First-principles data

In₄Al₂P₃Sb₃ in #156, -1.6% [11-20] uniaxial strain
functional: GGA-PBEsol
atomic volume: 28 Å^3/atom

Cs₂Li₄Br₅Cl in #121, applied [100]–[001] shear of +2.4%
functional: HSE
calculated Eg^dir: 5.878 eV

In₃VNi₂Se₆ in #189
functional: GGA-PBEsol
remark: doubtful: the cell and its end members may not have kept one structure
mixing enthalpy with respect to P-6m2 InVSe₂ and P-6m2 InNiSe₂: 38.87 meV atom⁻¹

BaCaZn2Sn2 in P-3m1
functional: BEEF-vdW
N(E) within ~0.2 eV of EF: 0.185 states/eV per atom

AgInGeO4 in I-4
functional: MACE-MPA-0 (machine-learned potential)
elastic modulus C44: 21.27 GPa
VRH Poisson's ratio: 0.365
polycrystalline P-wave velocity: 4.030 km s⁻¹
aggregate shear-wave velocity VS: 1.857 km s⁻¹
Debye temperature (elastic): 240.4 K

theta-Al₂O₃, under 6 GPa
functional: HSE
calculated energy gap: 6.8 eV
observed: Al2O3 (θ, C2/m) at ambient pressure: band gap = 7.4 eV

RbK2ReO4 in I-4, at 10 GPa
functional: GGA-PBEsol
atomic volume: 16 Å^3/atom

NiAlSn in #216
functional: r²SCAN
remark: without LO-TO splitting
ω_max(Γ): 247 cm-1

HfThCl₈ in #119
functional: PET-OMat-S (machine-learned potential)
atomic volume: 26 Å^3/atom

MgZn₃Se₂Te₂ in #5
functional: LDA+U
calculated energy gap: 1.5 eV

TiPtSSe₃ in #6, biaxially strained by +0.75% in the (100) plane
functional: BEEF-vdW
E_strained − E_unstrained: 0.951 meV atom⁻¹
average in-plane stress (tensile positive): 0.922 GPa

GeSi₁₀C in #156
functional: GFN1-xTB (tight binding)
atomic volume: 20 Å^3/atom

K2NiF4-type Ba₂ZrO₄, +2% [100] uniaxial strain
functional: HSE
calculated energy gap: 4.5 eV

ZnNiSb in #216
functional: MACE-MPA-0 (machine-learned potential)
formation energy per atom: -0.2 eV per atom

SO₃ in #14, applied [001]–[010] shear of +1.5%
functional: HSE06+D3(BJ)
calculated Eg^dir: 7.848 eV
E_strained − E_unstrained: 0.065 meV atom⁻¹
shear stress σs: 0.095 GPa

InGaAs₂ in #25
functional: r²SCAN
formation energy per atom: 0.0 eV per atom